Crystal & Space group & Functional & Frequency of the lowest Γ-point optical mode (negative values denote imaginary frequencies) [cm-1] \\
\hline
LuLi6Se8 & Fm-3m & r²SCAN & -133.0 \\
Pd$_2$CoNiGe$_2$ & P$\bar{4}$m2 & MACE-MPA-0 (machine-learned potential) & 90.61 \\
Ti$_5$NbNi$_6$ & Immm & SevenNet-l3i5 (machine-learned potential) & -70.67 \\
Ca$_2$MgRu$_2$ & Immm & GGA-PBEsol & 81.56 \\
C$_3$H$_{20}$N$_4$O$_{10}$ & Fmm2 & rVV10 & 62.98 \\
GdCuF$_6$ & R$\bar{3}$m & SevenNet-0 (machine-learned potential) & -55.16 \\
PtNiCu$_3$Al$_5$ & P4mm & r²SCAN & 64.12 \\
Ta$_2$SiGe & Pmmm & PET-OMAD-S (machine-learned potential) & -102.3 \\